First-principles data

With DFT (r2SCAN), we obtain for substitutional C on the N site (C_{N}) (4-fold site) in LaTaN2O (Pmc21) (substituted fraction x = 1/16) a net spin moment of the cell of 1 μB and a largest spin moment on one atom of 0.455 μB. Calculations on Sb substituting for Mo (site 2 of 2) in Mo3VS6Se2 (P-6m2) (1 in 9) with hybrid DFT (HSE06) (remark: doubtful: the moment doesn't fit the electron count, so bands are partly filled on this k-mesh) yield a calculated gap between filled and empty levels of 0.000 eV, a net spin moment of the cell of 3.556 μB and a largest spin moment on one atom of 1.241 μB.